Simulation summary

## aluminum nitride (P63mc, No. 186), cleavage fracture on a (10-10) plane decorated with Zn_Al substitutional defects, wurtzite, 1.62 Zn atoms/nm² (1 per 4 primitive surface cells), charge-neutral supercell, cleaved across an interlayer spacing of 1.79 Å, both faces terminated by Al and N
r2SCAN meta-GGA results
unrelaxed E_sep (opening δ = 0.25 Å): 0.550 J/m2
unrelaxed E_sep (opening δ = 0.45 Å): 1.352 J/m2
unrelaxed E_sep (opening δ = 0.65 Å): 2.177 J/m2
unrelaxed E_sep (opening δ = 0.9 Å): 3.083 J/m2
unrelaxed E_sep (opening δ = 1.4 Å): 4.320 J/m2
unrelaxed E_sep (opening δ = 2.2 Å): 5.168 J/m2

## hafnium disulfide (P-3m1, No. 164), cleavage along the (0001) plane, 1T polytype, cleaved between atomic planes 3.00 Å apart, S-terminated on both sides
r2SCAN+rVV10 results
unrelaxed E_sep (opening δ = 0.15 Å): 0.006 J/m2
unrelaxed E_sep (opening δ = 0.3 Å): 0.022 J/m2
unrelaxed E_sep (opening δ = 0.45 Å): 0.042 J/m2
unrelaxed E_sep (opening δ = 0.6 Å): 0.064 J/m2
unrelaxed E_sep (opening δ = 0.65 Å): 0.072 J/m2
unrelaxed E_sep (opening δ = 0.8 Å): 0.094 J/m2

## copper (Fm-3m, No. 225), cleavage fracture on a (100) plane decorated with P_Cu substitutional defects, Γ_P = 3.92 nm⁻² (1 per 4 primitive 2D cells), cell charge q = 0, cleaved between atomic planes spaced by 1.79 Å
r2SCAN meta-GGA results
unrelaxed E_sep (opening δ = 0.25 Å): 0.241 J/m2
unrelaxed E_sep (opening δ = 0.45 Å): 0.605 J/m2
unrelaxed E_sep (opening δ = 0.54 Å): 0.785 J/m2
unrelaxed E_sep (opening δ = 0.65 Å): 1.006 J/m2
unrelaxed E_sep (opening δ = 0.9 Å): 1.471 J/m2
unrelaxed E_sep (opening δ = 1.4 Å): 2.157 J/m2